DFT results

Q: What does r2SCAN give for AuInZr (space group #216)?
A: The formation enthalpy is -0.62 eV per atom.

Task: estimate the r2SCAN result for the (11-20) surface of InAlS3 (space group P61).
Answer: surface energy σ 0.50 J/m2

Q: What does r2SCAN+U give for Li$_6$Mg$_7$Ni$_{12}$O$_{27}$Ta$_2$ (space group #164)?
A: The formation enthalpy is -2.14 eV per atom.

Q: What does r2SCAN+rVV10 give for patrónite (S$_4$V)?
A: The cutoff MFP giving half of the total lattice thermal conductivity at room temperature by the BTE with the r2SCAN meta-GGA is 38.1 nm and the four-phonon scattering fraction for heat-carrying modes at room temperature from the Boltzmann transport equation with r2SCAN is 10.4 %.

Task: estimate the r2SCAN result for the BiHg$_4$Ra$_8$Sn$_3$(121) surface (space group #25).
Answer: surface energy σ 0.41 J/m2

Task: estimate the PBEsol result for Au$_3$MoTe$_3$ (space group #6).
Answer: net magnetization 0.00 Bohr magnetons per atom

Task: estimate the r2SCAN result for AlBeF$_5$ (space group #15) (temperature: 300, grain: 20).
Answer: largest eigenvalue of κ$_{lat}$ (r2SCAN, phonon BTE, T = 300 K) 11.53 W m⁻¹ K⁻¹, isotropic average of the lattice thermal conductivity tensor at room temperature without isotopic disorder (phonon Boltzmann equation, r2SCAN meta-GGA) 8.32 W m⁻¹ K⁻¹, four-phonon scattering fraction for heat-carrying modes at room temperature from the Boltzmann transport equation with r2SCAN 11.4 %, cutoff MFP giving half of the total lattice thermal conductivity at room temperature by the BTE with the r2SCAN meta-GGA 10.1 nm, BTE-calculated LTC along the a axis at room temperature using r2SCAN 10.89 W m⁻¹ K⁻¹ and lattice thermal conductivity along the b axis at room temperature (BTE, r2SCAN) 4.58 W m⁻¹ K⁻¹

Q: What does r2SCAN+U give for Ba$_5$Cu$_7$K$_7$O$_{12}$ (space group #8)?
A: The calculated bandgap energy is 2.25 eV.

Task: estimate the r2SCAN result for Be$_2$Ge$_5$N$_8$ (space group #31).
Answer: net magnetization 0.00 Bohr magnetons per atom

Q: What does r2SCAN give for CMg$_{12}$NO$_{13}$Ti$_3$ (space group #156)?
A: The volume per atom is 9.4 A^3/atom.

Q: What does r2SCAN give for Al$_5$Mn$_3$ReSi$_3$ (space group #99)?
A: The volume per atom is 12.9 A^3/atom.

Task: estimate the r2SCAN result for Ga6GeAs4Se5 (space group Imm2).
Answer: shear modulus 32 GPa and Young's modulus (Y) 79 GPa